| Compound | Space group | Theory | E_f [eV atom⁻¹] |
|---|---|---|---|
| CaAg5 | P6/mmm | MACE-MPA-0 (machine-learned potential) | -0.2 |
| Ca2TiPbO6 | Amm2 | SevenNet-l3i5 (machine-learned potential) | -2.3 |
| Pb2SbI | P4/mmm | PET-MAD-S 1.6 (machine-learned potential) | -0.2 |
| N2 O1 Ti2 | Cmc21 | SevenNet-0 (machine-learned potential) | -1.9 |